DFT results

Task: estimate the DFT-r2SCAN result for the 11 O atoms (those within 4 Å of the defect) at an O vacancy (charge +2; the missing O was bonded to 3 In; nearest metals In at 1.9 Å, In at 2.2 Å, In at 2.6 Å, In at 3.5 Å and In at 3.7 Å) in non-crystalline In–Ga–Zn oxide with [In]:[Ga]:[Zn] = 10:1:1 (remark: not checked against measurements; a learned potential made the glass; the structure isn't a minimum in HSE06; includes a lasting rearrangement of the glass; without the cell's charged background, about 0.2 eV higher per unit of positive charge).
Answer: average initial-state O 1s core-level binding energy shift relative to the same atoms in the defect-free structure 0.14 eV

Q: What does r2SCAN+rVV10 give for a freestanding (11$\bar{2}$0)-oriented α-Al$_2$O$_3$ (corundum structure, R$\bar{3}$c) film 6 cation layers thick (indexed on a 4.8 × 4.8 × 13.0 Å cell, with 2 HF taken up on each face per 36 Å² cell) (remark: not checked against measurements)?
A: The avg. bond length of surface F (bound to 1 cation) is 1.71 Å, the ⟨q$_{Bader}$⟩ for surface F coordinated by 1 cation is -0.86 e, the average bond length d$_{avg}$ of surface F coordinated to 2 metal atoms is 1.85 Å, the mean Bader charge q$_B$ of μ_2-F at the surface is -0.88 e, the average bond length d$_{avg}$ of surface O coordinated to 3 metal atoms is 1.83 Å and the mean Bader charge q$_B$ of μ_3-O at the surface is -1.64 e.

Task: estimate the PBE0-D3(BJ)/SMD//B3LYP-D4 with no outer waters result for the aqueous equilibrium [NbOF3(H2O)2] + HF ⇌ [NbF4(OH)(H2O)] + H2O (remark: not checked against measurements, and ωB97M-V/SMD's mean absolute error on binding constants is 8.1 log units).
Answer: logarithmic equilibrium constant log K at 25 °C 2.1

Task: estimate the CCSD(T)//ωB97X-D3(BJ) result for gaseous Si(SH)3 (name: tris(sulfanyl)silicon) (remark: not checked against measurements).
Answer: vertical ionization energy 7.72 eV, adiabatic ionization energy 6.66 eV, electron affinity (vertical) 1.47 eV, EA_ad 2.33 eV and anion vertical electron detachment energy (VEDE) 3.16 eV

Q: What does r2SCAN+rVV10 give for the short-circuited WN(0001)/Pca2_1-ZrO$_2$(001)/WN(0001) heterostructure with each electrode terminated by its N plane (8 cation planes thick, NiAs-type WN strained to fit the film, abrupt single-domain model, polarization counted from cubic fluorite) (remark: this method missed its lab check; the electrode is strained by up to 6.8%; an electrode reconstructed; includes any change in the interface's bonding)?
A: The change in the interfacial barrier E$_C$ − E$_F$ on ferroelectric switching (P away from minus toward the electrode) is -1.64 eV, the Φ$_n$(P away from electrode) − Φ$_n$(P toward electrode), scaled to a thick film is -1.10 eV and the effective electrode screening length (λ$_{eff}$) is -0.089 Å.

Task: estimate the LAK on r2SCAN geometries result for the 54 Zn atoms in amorphous ternary oxide containing indium and zinc in a mole ratio of 1 to 3 (defect-free, quenched sample 1) (remark: such values missed their lab check; a learned potential made the glass).
Answer: mean absolute C_Q(⁶⁷Zn) (all sites) 21.2 MHz, site-averaged magnitude of the ⁶⁷Zn NMR quadrupolar coupling C_Q (48 sites with 4 O in the first coordination shell) 21.3 MHz and site-averaged magnitude of the ⁶⁷Zn NMR quadrupolar coupling C_Q (5 sites with 5 O in the first coordination shell) 13.7 MHz

Task: estimate the transition-state theory on rev-vdW-DF2//r2SCAN+rVV10 (no better than guessing on published processes) result for the initial uptake of bis(ethylcyclopentadienyl)ruthenium after the inhibitor (dimethylamino)trimethylsilane (100 Pa; a full layer wherever it stays) on bare Ru(0001) vs. a-SiO$_2$ (4.1 OH/nm²) (precursor at 10 Pa) (remark: this method missed its lab check on sticking probabilities; first steps on ideal surfaces, not a film's selectivity; one patch of a glass that a learned potential made; the slab has a lower form; this approach missed its lab check on selectivity; uptake on Ru(0001) is rough; uptake on SiO2 may be too high).
Answer: log10(R_Ru(0001)/R_SiO$_2$) for uptake at 150 °C 45.3 and log10(R_Ru(0001)/R_SiO$_2$) for uptake at 250 °C 36.9

Task: estimate the PBEsol on r2SCAN geometries result for vacancy-assisted Cu migration in ZrC (zirconium carbide) [Fm$\bar{3}$m] (on Zr's site, paired with a vacancy of Zr, rich limits set by the pure elements or spontaneous vacancies, ignoring other compounds) (remark: the same calculation in r2SCAN missed its lab check; a lower path may be missing; diffusion in real samples may be far faster).
Answer: E$_a$ for diffusion, equilibrium c$_v$, Zr-rich 8.09 eV and E$_a$ for diffusion, equilibrium c$_v$, C-rich 7.13 eV